First-principles data

[r2SCAN+rVV10] layered hexagonal (held flat) AlN with Zr on 6.25% of the cation sites and compensating vacancies on 2.08% of the cation sites, clamped to the wurtzite phase's (0001) plane at -1% biaxial strain, one quasi-random Al44Zr3N48 cell: effective coordination number of Al = 3.4, mean bond length of Al = 1.813 Å, effective coordination number of Zr = 4.1, mean bond length of Zr = 2.012 Å, effective coordination number of N = 3.3, mean bond length of N = 1.821 Å